Simulation summary

According to DFT (PBEsol), tetragonal Ag$_{3}$AuIn$_{8}$ (I4/m, tetragonal) has a calculated energy band gap of 0.00 eV.

According to LMBJ, Zn4SSe3 (Amm2) (-1.5% uniaxial strain along [010]) has a calculated energy band gap of 2.89 eV.

At the hybrid DFT (HSE06) level, orthorhombic Ni$_{5}$PdSi$_{3}$ (Amm2, orthorhombic) shows a calculated energy band gap of 0.00 eV.

According to optPBE-vdW, trigonal BaHfAs$_{2}$O$_{8}$ (P-3m1, trigonal) (constrained to the BaHfV$_{2}$O$_{8}$ lattice) has a calculated energy band gap of 3.20 eV.

At the SCAN level, BaZrPd2Sb2 (P-3m1) (-3% biaxial strain in the (0001) plane) shows a calculated energy band gap of 0.00 eV.

According to DFT (PBEsol), orthorhombic Ta$_{2}$Mn$_{3}$Al (Cmmm, orthorhombic) (under biaxial strain of -1.2% in the (001) plane) has a calculated energy band gap of 0.00 eV.

At the hybrid DFT (HSE06) level, Rh2CoBi (I4/mmm) (spins 120° spiral) shows a calculated energy band gap of 0.00 eV.

At the DFT (r2SCAN) level, CoTa (Pm-3m) (remark: not the ground state) shows a calculated energy band gap of 0.00 eV.

According to hybrid DFT (HSE06), orthorhombic InBPSb (Pmmm, orthorhombic) has a calculated energy band gap of 0.00 eV.

At the HSEsol level, orthorhombic FeCo$_{4}$Pt$_{6}$Mn (Pmm2, orthorhombic) shows a calculated energy band gap of 0.00 eV.

According to GW (G₀W₀@PBE), C40 CrSi$_{2}$ (ε_[0001] = +0.5%, uniaxial) has a calculated energy band gap of 0.51 eV. As measured, unstrained CrSi2 (C40, P6222) has a band gap of 0.35 eV (thermal gap, resistivity and Hall effect).

At the DFT (PBEsol) level, tetragonal TiIrRhAl (I-4m2, tetragonal) (constrained to the TiIrRhGa lattice) shows a calculated energy band gap of 0.00 eV.

At the HSE06+D3(BJ) level, triclinic AgSb$_{2}$Br$_{12}$ (P-1, triclinic) (under biaxial strain of +2.4% in the (001) plane) shows a calculated energy band gap of 0.00 eV.

According to PBEsol+SOC, hexagonal CaCo$_{5}$ (P6/mmm, hexagonal) has a calculated energy band gap of 0.00 eV.

At the DD-r2SCANH level, triclinic C$_{6}$H$_{12}$N$_{2}$PdS$_{4}$ (P-1, triclinic) (under 4.5 GPa) shows a calculated energy band gap of 3.90 eV.

At the r2SCAN+D3(BJ)-ATM level, orthorhombic CS$_{2}$ (Pnma, orthorhombic) (under 2 GPa) shows a calculated energy band gap of 2.61 eV.